DFT results

* NaSb (space group P2_1/c): PET-OMAD-S (machine-learned potential) enthalpy of formation -0.3 eV/atom; vs experiment: formation enthalpy = -66.2 kJ/mol
* CuPO3 (space group P42/mnm): SCAN0 computed band-gap energy 3.3 eV